compound	space group	case	method	calculated energy band gap [eV]	experimental value
monoclinic BiSbTe2Se2	C2/m	2/2 superlattice	B1WC	1.08	-
hexagonal yttrium disilicide	-	-	mBEEF	0.00	YSi2 (phase not stated): band gap = 0 eV (metallic, no gap)
tetragonal BaSr2SnO	P4/mmm	-	hybrid DFT (HSE06)	0.00	-
Re2AlGaSi2	P4mm	1 + 1 superlattice	revPBE0	1.60	-
orthorhombic Hf4ZrTiN2	Cmmm	2/2 superlattice	DFT (r2SCAN)	0.00	-
orthorhombic Sr2Y2CuAgSeSTe4	Amm2	1/1 superlattice	MS1	1.07	-
orthorhombic Mg2Zn2SSe3	Fmm2	1/1 superlattice	r2SCAN50	5.54	-
trigonal discandium carbide	P-3m1	-	MS2	0.00	-
trigonal ordered GaSb0.5As0.5	P3m1	4/4 superlattice	DFT (r2SCAN)	0.00	GaSb0.5As0.5 (alloy, F-43m): band gap = 0.81 eV
Ga2AlInPAs3	Pmm2	2 + 2 superlattice	r2SCANh	1.43	-
rhombohedral NbSeSH	R3m	1/1 superlattice	SCAN+rVV10	1.68	-
monoclinic Nb2IrPtSi2	P21/c	2/2 superlattice	HSE12	0.00	-
WPt2Co	Ama2	-	HISS	0.00	-
HfTiS4	P-3m1	2 + 2 superlattice	HSE06+D3	1.13	-
trigonal Ca2MgBeSb2H2	P3m1	2/2 superlattice	CAM-B3LYP	3.87	-
tetragonal MnIr2Co	P4/mmm	-	HISS	0.00	-